Calculated properties

[transition-state theory on optB88-vdW//r2SCAN+rVV10] dried amorphous SiO2 with 1.4 × 10¹⁴ free OH/cm² and strained, exposed surface Si, tricarbonyl(trimethylenemethane)ruthenium adsorbed, supercell area of 1.45 nm² (remark: not checked against measurements; one patch of a glass that a learned potential made; the slab has a lower form): Arrhenius desorption activation energy of the intact molecule at 250 °C = 0.77 eV, log10 k_des (k_des in s⁻¹) for desorption of the intact molecule at 150 °C = 8.4, log10 k_des (k_des in s⁻¹) for desorption of the intact molecule at 250 °C = 10.2, log10 k_des (k_des in s⁻¹) for desorption of the intact molecule at 350 °C = 11.4, log10 k_des (k_des in s⁻¹) for desorption of the intact molecule at 450 °C = 12.2
[DFT-HSE06] 2% biaxially tensile-strained free-standing ML 2H-WSe2 containing one N_Se defect: stable charge state, max. = 0.00 e, smallest stable q (signed) = -1 e